compound, case, functional, result
A15 Nb₃Rh, niobium 3d5/2 core state, HSE06, binding energy relative to the Fermi level 201.78 eV
C15 ZrW₂, "tungsten 4f core state, reference: tungsten, in space group 229", r²SCAN, binding energy relative to the Fermi level 30.63 eV; chemical shift of the core level -0.77 eV; initial-state contribution to the core-level shift -0.68 eV; final-state relaxation component of ΔBE -0.09 eV